We ran DD-PBE0 on HSE06 geometries on B on Si's site next to Si on Hf's site in HfSiO4 (space group I41/amd) (charge -2, spin 1/2, about Cs symmetry, nucleus: Si with 3 O at 1.75 to 1.80 Å, part of the defect and with the most spin) and found that its net unpaired spin inside the atomic Voronoi polyhedron is 0.608 electrons.
We ran HSE06 hybrid DFT on a K interstitial defect in Si2CN4 (space group Aea2) (remark: this charge state isn't settled) and found that its K–N nearest-neighbour bond length for charge -1 is 2.58 Å and its K–N nearest-neighbour bond length for charge -3 is 2.67 Å.
We ran DD-r²SCAN on B on Si's site next to C on Si's site in β-Si3N4 (space group P63/m) (net spin 1 μB at charge 0 and 0 μB at charge -1, in a metastable form at charge 0) (remark: the pair isn't bound at some charges; such values missed their lab check) and found that its reorganization energy in charge state 0, from the optimized geometry of charge state -1 is 0.83 eV, its Huang-Rhys parameter for charge state 0, from the relaxed geometry of charge state -1 is 11, its effective vibrational energy ħΩ of the charge 0 state along the 0/-1 configuration coordinate is 63 meV, its reorganization energy in charge state -1, from the optimized geometry of charge state 0 is 1.03 eV, its Huang-Rhys parameter for charge state -1, from the relaxed geometry of charge state 0 is 13 and its effective vibrational energy ħΩ of the charge -1 state along the 0/-1 configuration coordinate is 75 meV.
When Be in solid solution in titanium carbide (TiC) (space group Fm-3m) (chemical potentials bounded by the elemental phases or spontaneous vacancy formation, competing compounds not considered) is calculated with PBEsol on r²SCAN geometries (remark: the same calculation in r2SCAN missed its lab check), the activation energy for C-vacancy-mediated diffusion at equilibrium under Ti-rich conditions, referenced to the most stable site is 2.01 eV and the C-rich equilibrium activation enthalpy of diffusion via V_C, with its most stable site as the zero of energy is 3.04 eV.
We ran r²SCAN+rVV10 on the etch step (*Ge)2(*GeH)Ge(OH) + HF(g) + H2O(g) → (*Ge)2GeF(OH) + *GeH2 + H2O(g) (HF breaking the Ge-Ge dimer bond, with H2O as the proton's relay) on slab of Ge(100)-(2×1) with one OH and one H bonded to every dimer, OH lining one side of the row and H the other (at the Ge that loses its 2.51 Å bond, starting from O at 1.80 Å and Ge at 2.44, 2.45, 2.51 Å, 1.28 nm² surface cell) and found that its final-state length of the newly formed Ge–F bond is 1.77 Å and its final-state length of the newly formed Ge–H bond is 1.52 Å.
When a C atom (in C8H20N2Si; bonded to 2 H, N and C; C-N 1.49 Å, C-C 1.52 Å) of reacted SiH2(NEt2)2 (split into C8H21N2Si (on Mo) and H (on Mo)) on clean Mo(110) (coverage 0.65 × 10¹⁴ cm⁻²) is calculated with RPBE ΔSCF on r²SCAN+rVV10 geometries (remark: its lab check passed, but had no case like this; other products may be lower), the C 1s binding energy (referenced to the Fermi level, calibrated to one measured line) is 285.88 eV.
We ran ωB97X-D3(BJ) on the reactant complex of the gas-phase oxidative addition IrCl3 + CH3OH → IrH(CH3O)Cl3 (triplet) and found that its O–H distance (bond broken in the reaction) is 0.97 Å, its MBO(O–H) for the bond broken during the reaction is 0.92, its Ir–O distance (bond formed in the reaction) is 2.08 Å, its Ir-O Mayer bond order (bond formed by the reaction) is 0.42, its Ir–H distance (bond formed in the reaction) is 2.54 Å and its Ir-H Mayer bond order (bond formed by the reaction) is 0.00.
We ran r2SCAN meta-GGA on Sc substituting for Si paired with an O interstitial defect in 4H-SiC (space group P6_3mc) (4H polytype, charge -1, Cs symmetry, local vibrational mode: the 2nd highest of 3, mostly of atoms other than the defect's O) (remark: may lie within the host's longitudinal optical band) and found that its ν_harm is 1007 1/cm and its ω_harm (one ¹²C → ¹³C, 1.41 Å from defect O) is 980 1/cm.
When tetragonal (P42/nmc) Hf0.25Zr0.75O2 with Ga on 6.25% of the cation sites and compensating vacancies on 1.56% of the O sites (stress-free, one quasi-random Zr23Hf7Ga2O63 cell) is calculated with HSE06 hybrid DFT (remark: not checked against measurements), the calculated energy band gap (counting any defect levels) is 5.58 eV.
When Mn diffusion by exchange with a vacancy in iridium silicide (IrSi) (space group Pnma) (substitutional on the Ir site, paired with an Ir vacancy, b < a < c setting, chemical potentials limited by the elemental phases or spontaneous vacancy formation, competing compounds neglected) is calculated with optB86b-vdW on r²SCAN geometries (remark: the same calculation in r2SCAN missed its lab check; diffusion in real samples may be far faster), the activation energy of diffusion with equilibrium vacancies, Ir-rich is 4.23 eV and the activation energy of diffusion with equilibrium vacancies, Si-rich is 2.93 eV.
When an N atom (bonded to 2 C and Zr, and to Zr of the surface; one of 3 alike) of intact adsorbed ZrCp(NMe2)3 on clean (-111) face of ZrO2 in the monoclinic phase (coverage 0.75 × 10¹⁴ cm⁻²) is calculated with r²SCAN+rVV10, the nitrogen–carbon bond length is 1.47 Å, the nitrogen–zirconium bond length is 2.34 Å, the adsorbate–substrate bond distance d(N–Zr) is 2.43 Å and the height above the topmost non-hydrogen atom of the adsorbate-free surface is 1.3 Å.
We ran LDA on r²SCAN+rVV10 geometries on a free-standing (010) slab of polar orthorhombic (Pca21) Hf0.5Zr0.5O2 with 6 cation layers (polar axis c, Hf and Zr in alternate planes, 2×1 cell, bare, doped with 1 Si for Hf per 53 Å² cell, dopants in the second cation layer) (remark: not checked against measurements) and found that its solution energy with α-cristobalite consumed and monoclinic HfO2 released is -0.280 eV per Si and its dopant-induced shift in the vacuum-level step ΔE_vac (dopant side minus far side) is 0.12 eV.
When C substituting for B paired with Mg substituting for B in h-BN (at the measured lattice, charge -1, spin 1/2, about C1 symmetry, nucleus: C with 3 N at 1.33 to 1.43 Å, part of the defect and with the most spin) is calculated with HSE06 hybrid DFT (remark: this charge is never the stable one), the A_iso(¹³C) is 86.3 MHz, the b(¹³C) (where A∥ = a + 2b) is 55.9 MHz, the net unpaired spin inside the atomic Voronoi polyhedron is 0.455 electrons, the N_s↑ − N_s↓ in the atom's PAW sphere is 0.022 electrons and the local p-channel spin population (PAW-sphere projection) is 0.288 electrons.
We ran r²SCAN molecular dynamics on the recoil ejection of HfF5 from the surface of rearranged form of amorphous HfO2 with F, then modified (added HF: 1.7 per nm²) (outward-normal kick to the whole HfF5 group incl. shared ligands, 1 Hf-O and 4 F-Hf bonds to the surface, Hf 1.84 Å below the highest atom, 1.19 nm² cell, 0 K) (remark: not checked against measurements; a learned potential made the glass) and found that its estimated outward translational kinetic energy of emitted HfF4 far from the surface, given a recoil of 12.08 eV is 2.53 eV and its estimated outward translational kinetic energy of emitted HfF4 far from the surface, given a recoil of 20.14 eV is 10.58 eV.
We ran rev-vdW-DF2 on solid Ru(C7H9O2)3 (C7H9O2 has SMILES CC(=O)C1=C([O-])CCC1) (molecular crystal, space group P21/c, 4 formula units per primitive cell, hypothetical packing copied from the Al analogue) and found that its mass density is 1.664 g/cm^3 and its length of the unique-axis lattice vector is 15.565 Å.
When interstitial W in wurtzite GaN (space group P63mc) (charge +1, spin 1/2, about Cs symmetry, nucleus: Ga with 2 N at 1.87 to 1.89 Å and 1 W at 2.34 Å, 2.34 Å from the atom with the most spin, mean of 2 alike) is calculated with PBEsol on HSE06 geometries, the ⁶⁹Ga quadrupole coupling constant is 96.8 MHz and the net unpaired spin inside the atomic Voronoi polyhedron is 0.047 electrons.
When gaseous AuMe(CO) (name: carbonyl(methyl)gold) is calculated with binary-encounter-Bethe (BEB) theory on G0W0 levels//ωB97X-D3(BJ) (remark: not checked against measurements), the ⟨σ_ion v⟩ for Maxwellian electrons at kT_e = 2 eV is 3.4e-16 m³/s, the ⟨σ_ion v⟩ for Maxwellian electrons at kT_e = 3 eV is 2.8e-15 m³/s, the ⟨σ_ion v⟩ for Maxwellian electrons at kT_e = 5 eV is 1.8e-14 m³/s and the ⟨σ_ion v⟩ for Maxwellian electrons at kT_e = 10 eV is 8.9e-14 m³/s.
When Co substituting for Si in sinoite (Si2N2O) (charge +1, spin 3, about C1 symmetry, nucleus: Si with 1 O at 1.61 Å and 3 N at 1.71 to 1.75 Å, 3.09 Å from the atom with the most spin) is calculated with HSE06 hybrid DFT (remark: the isotropic part lacks core polarization), the isotropic HFCC of ²⁹Si is 3.46 MHz and the anisotropic HF interaction constant b for ²⁹Si (defined by A∥ = a + 2b) is -0.36 MHz.
When a Ga atom (bonded to 4 O; 2.37 Å from the defect) at interstitial H (charge -1; as H on metal; nearest metals Zn at 1.6 Å, Ga at 2.1 Å, Ga at 2.4 Å, Zn at 3.0 Å and Zn at 3.1 Å) in amorphous Ga-Zn mixed oxide with a molar Ga-to-Zn ratio of 1:1 is calculated with HSE06 on r²SCAN geometries (remark: such values missed their lab check; a learned potential made the glass; usually not the lowest form at this charge), the ⁷¹Ga QCC (C_Q) is -18.6 MHz.
We ran r2SCAN meta-GGA on a Ga atom (bonded to 4 O; 3.87 Å from the defect) at interstitial H (charge +1; as a hydroxyl; nearest metals Ga at 2.3 Å, Ga at 2.6 Å, Ga at 2.7 Å, Ga at 2.7 Å and Ga at 2.9 Å) in amorphous Ga2O3 (remark: not checked against measurements; a learned potential made the glass; without the cell's charged background, about 0.2 eV higher per unit of positive charge; with the core hole its sign may differ) and found that its Ga 1s binding energy shift in the initial-state approximation, relative to the Ga mean in the pristine film is 0.23 eV and its defect-induced initial-state shift in the Ga 1s binding energy of the same atom is 0.06 eV.
When a Ga atom (bonded to 4 O at 1.85 to 1.87 Å) in a-InGaZnO (In:Ga:Zn = 1:1:2) (undefected host, quenched structure no. 7) is calculated with r2SCAN meta-GGA (remark: such values missed their lab check; a learned potential made the glass), the ⁷¹Ga QCC (C_Q) is -6.6 MHz and the η_Q is 0.40.
When the S–vacancy complex in Co (space group P6_3/mmc) (FM, S coordinated by 12 Co) is calculated with RPBE, the shortest S-Co interatomic distance is 2.53 Å and the S offset from the closest perfect-lattice Co position (a vacancy) is 0.00 Å.
When substitutional Al_Si at the coincidence-site interface of C54-structure TiSi2(001) with WC-structured TaN(0001) terminated by Ta (substituting on the most open Si site, one solute atom per 1.38 nm², matched at 7:19 surface cells, rotated by 4.2°, TaN strained by -1.2% and -1.8%, with a the shortest axis and c the longest) is calculated with r2SCAN meta-GGA (remark: not checked against measurements; an idealized interface, with no sites tried inside the TaN; the host has moments that may be an artifact), the bulk-to-segregation-site energy difference for the solute, substitutional in bulk TiSi2 as reference (negative = exothermic segregation) is -0.28 eV.
When a HfS2-supported PtSSe layer (Se-Pt-S bottom to top) in AbC AbC registry (site letters run upward, cations lowercase and anions uppercase, layers constrained to equal in-plane lattice constants) is calculated with DFT-LDA (remark: not checked against measurements), the vertical separation between the closest atomic planes of neighboring layers is 2.787 Å, the electrostatic potential of the top vacuum region relative to the bottom one is -669.8 mV, the frequency of the shearing vibration between rigid layers is 19.7 1/cm and the interlayer breathing frequency ω_LB in the rigid-layer model is 31.7 1/cm.